## (110)-oriented cubic Cs₂InCrI₆ surface in Fm3̄m, cubic, 16.6 Å film
HISS results
remark: not the ground state
highest spin moment of any atom: 3.439 Bohr magnetons

## monoclinic ordered CaFeO₂Br₀.₅Cl₀.₅ in Cm, monoclinic
MS-B86bl results
highest spin moment of any atom: 4.081 Bohr magnetons

## (112̄0)-oriented trigonal LaCoPoO₆ surface in P312, trigonal, 10.4 Å film
vdW-DF2 results
highest spin moment of any atom: 1.178 Bohr magnetons

## orthorhombic UPO₄Cl in Cmcm, orthorhombic
r2SCAN meta-GGA results
highest spin moment of any atom: 1.991 Bohr magnetons